{"compound": "Li2TeO4", "space_group": "P2/c", "system": "element: Li, temperature: 600, vacancies: 2", "method": "PET-MAD corrected by r²SCAN, by classical dynamics", "Ea for Li diffusion (2% Li-site vacancies, DFT-corrected MLIP-MD) [eV]": 0.43}
{"compound": "Li2SO4", "space_group": "Cmcm", "method": "PET-MAD corrected by r²SCAN, by classical dynamics", "remark": "the mean slope of a curved Arrhenius plot", "Ea for Li diffusion (2% Li-site vacancies, DFT-corrected MLIP-MD) [eV]": 1.13}